formula  case  functional  E_vac − E_CBM [eV]
HfS₂  2D sheet  DFT (PBE)  5.1